Calculated properties

crystal & space group & case & theory & defect formation enthalpy at mid-gap EF under the growth conditions most favourable to the defect [eV] & interstitial formation energy at mid-gap (elemental reference) [eV] \\
\hline
SiB3 & Imma & interstitial Ga & the study of a defect (r2SCAN, against HSE06's band edges) & 2.65 & 2.65 \\
Bi3SbTe6 & P2_1/m & Se_i & the study of a defect (r2SCAN+rVV10, against HSE06's band edges) & 0.99 & 0.61 \\